With HSE06, we obtain for hexagonal FeGe (P6/mmm) a softest optical mode frequency at q = 0 (negative if unstable) of 95.14 cm-1.
Calculations on Bi2 Pb3 Te6 (R-3m) with rVV10 yield a C13 of 27.49 GPa, a C33 of 49.62 GPa, a C44 of 32.03 GPa and a ν_H of 0.256.
With HSE06, we obtain for Ag8Al (I4/mmm) an average volume per atom of 17 Å³/atom.
Calculations on S6 Sn1 Ti1 Zr1 (Cm) ((001) biaxial strain, ε = -0.8%) with MACE-MPA-0+D3(BJ) (machine-learned potential) yield an E(ε) − E(0) of 0.930 meV per atom and an average in-plane stress (tensile positive) of -0.913 GPa.
Calculations on NiAs-type AuSn (+2% axial strain in the [1-100] direction) with HISS yield a calculated band-gap energy of 0.0 eV. Experimentally, unstrained AuSn (B8_1, P63/mmc) has a band gap of 0 eV (a metal, no gap).
Calculations on Cr1 Se8 V3 (P-3m1) with rVV10 (remark: doubtful: two programs disagree under rVV10) yield a net spin moment of 0.0 μB/atom.
With PBEsol, we obtain for As1 Mg1 P1 Sn1 (I2_12_12_1) an electron effective mass m* of 0.09 m_0.
With PET-OMAD-S (machine-learned potential), we obtain for B6 Ta1 W2 (R-3m) (-1% axial strain in the [11-20] direction) an average volume per atom of 9 Å³/atom.